Calculated properties

Task: estimate the r²SCAN on r²SCAN+rVV10 geometries result for 2H-WSe2 (P63/mmc) with Ti on 4.17% of the W sites (6.7×10²⁰ cm⁻³) (bulk layered crystal, periodic array of neutral dopants, at the undoped r2SCAN+rVV10 lattice) (remark: not checked against measurements).
Answer: change from spin-orbit coupling in the Fermi level's depth in the band (undoped host with as many holes in rigid bands) -0.048 eV

Q: What does r2SCAN meta-GGA give for β-Ga2O3 (space group C2/m) doped with 1.6×10²¹ cm⁻³ Re (4.17% substitution on the Ga sublattice) (ordered neutral dopant array, site with 6 oxygen neighbours, undoped r2SCAN cell, site symmetry m) (remark: not checked against measurements; dopant states pin the Fermi level, so the carrier count is an estimate)?
A: The change from spin-orbit coupling in the Fermi level's depth in the band (undoped host with as many electrons in rigid bands) is 0.000 eV.

Task: estimate the r2SCAN meta-GGA result for Ca-doped InP (F-43m, 3.1×10²⁰ cm⁻³, 1.56% of In sites substituted) (periodically arranged neutral dopants, cell fixed to the undoped r2SCAN+rVV10 one) (remark: not checked against measurements).
Answer: change from spin-orbit coupling in the Fermi level's depth in the band (undoped host with as many holes in rigid bands) 0.025 eV

Q: What does r2SCAN meta-GGA give for H-substituted In2O3 (Ia-3, 1.04% of O atoms replaced, dopant density 4.8×10²⁰ cm⁻³) (neutral dopants in a periodic supercell, undoped r2SCAN lattice parameters) (remark: not checked against measurements)?
A: The change from spin-orbit coupling in the Fermi level's depth in the band (undoped host with as many electrons in rigid bands) is -0.001 eV.